We ran HSE06+D3(BJ) on ZrTi$_2$Se$_6$ (C2/m) (-2% biaxial strain parallel to (001)) and found that its density of electronic states g(E) within roughly 0.2 eV on either side of the Fermi level is 0.041 states/eV per atom.
We ran DFT (PBEsol) on AuInO$_2$ (P6$_3$/mmc) and found that its density of electronic states g(E) within roughly 0.2 eV on either side of the Fermi level is 0.181 states/eV per atom.
We ran DFT (r2SCAN) on Ni2AgIn2 (P3m1) and found that its density of electronic states g(E) within roughly 0.2 eV on either side of the Fermi level is 0.546 states/eV per atom.
We ran MS-PBEl on WOBr$_3$ (C2/m) and found that its density of electronic states g(E) within roughly 0.2 eV on either side of the Fermi level is 0.939 states/eV per atom.
When LaLuAsBi (R3m) (+1.5% biaxial strain parallel to (0001)) is calculated with DFT (r2SCAN), the density of electronic states g(E) within roughly 0.2 eV on either side of the Fermi level is 0.109 states/eV per atom, the E(ε) − E(0) is 3.998 meV atom⁻¹ and the mean in-plane stress (negative in compression) is 1.524 GPa.
We ran LAK on Fe6GaGe (P4/mmm) and found that its density of electronic states g(E) within roughly 0.2 eV on either side of the Fermi level is 0.400 states/eV per atom, its spin polarisation near the Fermi level is -5.82 % and its maximum spin magnetic moment on a single atom is 2.744 Bohr magnetons.
When LaCu$_5$ (F$\bar{4}$3m) is calculated with r²SCAN+SOC, the density of electronic states g(E) within roughly 0.2 eV on either side of the Fermi level is 0.482 states/eV per atom.
When TiCuPtAl (F-43m) is calculated with DFT (r2SCAN), the density of electronic states g(E) within roughly 0.2 eV on either side of the Fermi level is 0.372 states/eV per atom and the average Fermi velocity is 2.727 10⁵ m/s.
We ran DFT (r2SCAN) on Hf2VWC4 (C2/m) and found that its density of electronic states g(E) within roughly 0.2 eV on either side of the Fermi level is 0.355 states/eV per atom.
When NiPtCu$_6$ (P4/mmm) is calculated with hybrid DFT (HSE06), the density of electronic states g(E) within roughly 0.2 eV on either side of the Fermi level is 0.261 states/eV per atom.
When La$_2$TiZnAs$_2$O$_2$ (P$\bar{4}$m2) (-1.5% [100] uniaxial strain) is calculated with hybrid DFT (HSE06), the density of electronic states g(E) within roughly 0.2 eV on either side of the Fermi level is 0.348 states/eV per atom, the E(ε) − E(0) is 1.772 meV atom⁻¹ and the uniaxial stress (+ tensile, − compressive) is -1.985 GPa.
When Fe$_5$Co$_4$Pt (P4/mmm) is calculated with DFT (r2SCAN), the density of electronic states g(E) within roughly 0.2 eV on either side of the Fermi level is 0.439 states/eV per atom, the spin polarisation near the Fermi level is -43.95 % and the maximum spin magnetic moment on a single atom is 3.113 Bohr magnetons.
We ran PBEsol+SOC on TaCrGe (P$\bar{6}$2m) and found that its density of electronic states g(E) within roughly 0.2 eV on either side of the Fermi level is 0.558 states/eV per atom.
When Ti$_2$Ta$_2$AgCu$_5$ (P4mm) is calculated with BLYP, the density of electronic states g(E) within roughly 0.2 eV on either side of the Fermi level is 0.804 states/eV per atom and the maximum spin magnetic moment on a single atom is 0.001 Bohr magnetons.
When Ta2GaC (P63/mmc) (at 15 GPa) is calculated with hybrid DFT (HSE06), the density of electronic states g(E) within roughly 0.2 eV on either side of the Fermi level is 0.276 states/eV per atom.
When UCoGa$_5$ (P4/mmm) (+1% [001] uniaxial strain) is calculated with PBEsol+SOC, the density of electronic states g(E) within roughly 0.2 eV on either side of the Fermi level is 0.854 states/eV per atom, the E(ε) − E(0) is 0.963 meV atom⁻¹ and the uniaxial stress (+ tensile, − compressive) is 1.728 GPa.